Computed values

Calculations on InNbB2O6 (space group Pmn21) with HSE06 yield a theoretical band gap of 3.26 eV.

With HSE06, we obtain for AuLaO2 (space group Immm, #71) a theoretical band gap of 1.98 eV.

Calculations on Nb4Se8Sn (space group C2/m, #12) with r²SCAN+rVV10 yield a theoretical band gap of 0.00 eV.

With HSE06, we obtain for hexagonal CsMgPO4·6H2O a theoretical band gap of 6.81 eV.

With HSE06, we obtain for C13H10ClNO (space group P-1, #2) a theoretical band gap of 4.00 eV.

Calculations on LiO5SbSi (space group C2/c, #15) with HSE06 yield a theoretical band gap of 4.83 eV.

With HSE06, we obtain for Ba5Er8O21Zn4 (space group I4/m, #87) (remark: 4f levels left out) a theoretical band gap of 4.93 eV.

Calculations on Cl3OP (space group Pnma, #62) with HSE06 yield a theoretical band gap of 6.17 eV.